Simulation summary

Within r²SCAN+rVV10, a neutral Sr vacancy defect (8-fold site) in Ge2 Ni1 Sr2 (C2/m, No. 12) (30 atoms/cell) is found to have a near-Fermi-level density of states (DOS, window half-width ≈ 0.4 eV) of 0.606 states/eV per atom.
Within DFT (PBEsol), Mo1 Rh2 Ti3 (10-10) (P-3m1, No. 164) (7.5-Å-thick slab) is found to have a vacuum work function of 3.73 eV.
Cu2 S3 Si1 Te1 Zn1 (010) (Cm, No. 8) (7.5-Å-thick slab) was studied in HSE06 hybrid DFT, where its valence band maximum below the vacuum level equals 6.25 eV.
Within r2SCAN meta-GGA, a neutral Si interstitial in Ba3Fe3Si2TaO14 (P321) (46-atom cell) (remark: not the ground state) is found to have a net spin magnetic moment per cell of 26 Bohr magnetons and a largest local spin magnetic moment μ_spin of 3.642 Bohr magnetons.
Within r²SCAN+D3(BJ), Mo2 S8 Sn1 W1 (Pm, No. 6) is found to have an a of 7.208 Å, a unit-cell edge length b of 3.258 Å, a c-axis length of 9.885 Å, a ρ of 5.402 g/cc, a ⟨dNN⟩ of 2.423 Å and a cell angle beta (conventional cell) of 96.15 °.
Al1 As4 Ga1 Sr3 (C2, No. 5) was studied in PET-OMAD-S+D3(BJ) (machine-learned potential), where its E_f equals -0.93 eV per atom.
Within HSE06 hybrid DFT, Bi1 Fe1 O6 Pb2 (C2/m, No. 12) (remark: not the ground state; doubtful: it includes the strain energy of another functional's geometry) is found to have an E_f of -0.93 eV per atom.
Cu substituting for Rh (site 2 of 2) in VRh6Al (P4/mmm) (1 in 24) was studied in DFT (PBEsol), where its substitution energy E_sub equals 0.45 eV.
Within r2SCAN meta-GGA, Ba2 Bi1 Nb1 O6 (C2/m, No. 12) is found to have an electron band mass of 0.53 m_e.
Within HSE06 hybrid DFT, the (100) surface of MgY2Cu2 (P4/mbm) (11.4 Å film) (remark: doubtful) is found to have a near-Fermi-level density of states (DOS, window half-width ≈ 0.2 eV) of 0.664 states/eV per atom.
A 2D sheet of Hf1 S6 Sn1 Zr1 (R3, No. 146) (thickness of 3 layers) was studied in HSE06+D3, where its valence band maximum below the vacuum level equals 7.28 eV.
A neutral Fe-on-Cu antisite in Cu1 Fe1 Pt6 (Fm-3m, No. 225) (32 atoms/cell) was studied in r²SCAN+rVV10 (remark: not the ground state; doubtful), where its net spin magnetic moment per cell equals 22.43 Bohr magnetons.
Cu1 Mg2 Sc2 (I4/mmm, No. 139) was studied in r2SCAN meta-GGA, where its a equals 3.278 Å and its c-axis length equals 19.24 Å.
As1 Rh1 Zr1 (010) (Pnma, No. 62) (5.9-Å-thick slab) was studied in r²SCAN+D3(BJ)+SOC, where its vacuum work function equals 4.17 eV.
Within DFT (PBEsol), a neutral La-on-Cd antisite in CsLaCdTe3 (Cmcm) (36-atom cell) is found to have a net spin magnetic moment per cell of 1 Bohr magnetons and a largest local spin magnetic moment μ_spin of 0.215 Bohr magnetons.
B4 Ru1 U1 (010) (Cmmm, No. 65) (4.7-Å-thick slab) was studied in HSE06 hybrid DFT, where its calculated bandgap energy equals 0.00 eV.
Substitutional Ag on the Pb site in Pb1 S3 Sn2 (P-3m1, No. 164) (site fraction 1/4) was studied in HSE06 hybrid DFT, where its calculated gap between the highest occupied and lowest unoccupied levels equals 0.000 eV.
Within MACE-MPA-0 (machine-learned potential), Ge3 Ta3 Ti2 V1 (Amm2, No. 38) is found to have a V/N of 15.8 Å³ per atom.
Within r2SCAN meta-GGA, Pt2 Ru1 Ta1 (P4/mmm, No. 123) is found to have a near-Fermi-level density of states (DOS, window half-width ≈ 0.4 eV) of 0.510 states/eV per atom.
The (100) surface of GaAlAsSb (Pmm2) (6.3 Å film) was studied in HSE06 hybrid DFT, where its ⟨dNN⟩ equals 2.526 Å, its extent of the slab's atomic coordinates along the surface normal equals 4.878 Å and its minimum nearest-neighbour distance equals 2.450 Å.
Ca3 Cu1 In3 Si2 (10-10) (P-62m, No. 189) (18.7-Å-thick slab) was studied in r2SCAN meta-GGA, where its vacuum work function equals 3.11 eV.
Within GFN1-xTB (tight binding), Pt substituting for Si (site 1 of 2) in α-Si3N4 (P31c) (1 in 12) is found to have a calculated gap between the highest occupied and lowest unoccupied levels of 0.345 eV.
Within rVV10, a 2D sheet of Te2 Ti3 (I4/mmm, No. 139) (thickness of 3 layers) is found to have a vacuum work function of 4.25 eV.
Ca1 Cu1 Mg1 (Pbcm, No. 57) was studied in DFT (PBEsol), where its Debye temperature derived from elastic moduli equals 310.5 K.
Within r2SCAN meta-GGA, the (10-11) surface of LaV6Sn6 (P6/mmm) (8.4 Å film) is found to have a specific surface energy of 1.39 J/m^2.
Within OFR2, Ni2 Si2 Ti1 W1 (010) (P21/m, No. 11) (9.0-Å-thick slab) (remark: doubtful: it includes the strain energy of another functional's geometry) is found to have a specific surface energy of 2.70 J/m^2.
Within r²SCAN+SOC, substitutional Te on the Sb site (next to 4 Ga) in Al1 Ga2 Sb3 (P31m, No. 157) (site fraction 1/18) (remark: doubtful: it includes the strain energy of another functional's geometry) is found to have a substitution energy E_sub of 0.38 eV.
Heusler GdPd2In was studied in BEEF-vdW, where its near-Fermi-level density of states (DOS, window half-width ≈ 0.4 eV) equals 0.652 states/eV per atom, its near-EF spin polarization equals -11.39 % and its largest local spin magnetic moment μ_spin equals 6.797 Bohr magnetons.
Within DFT (PBEsol), Al4 Ge2 Mg2 Rh1 (C2/m, No. 12) is found to have a near-Fermi-level density of states (DOS, window half-width ≈ 0.4 eV) of 0.260 states/eV per atom.
Ac1 Na1 Pb2 S4 (I-4m2, No. 119) was studied in HSE06 hybrid DFT, where its V/N equals 26.7 Å³ per atom.
Within r²SCAN+SOC, S2 Se1 Zn3 (P31m, No. 157) is found to have a calculated bandgap energy of 2.21 eV.
The (110) surface of BaCaZnIn (F-43m) (11.1 Å film) was studied in DFT (PBEsol), where its specific surface energy equals 0.55 J/m^2.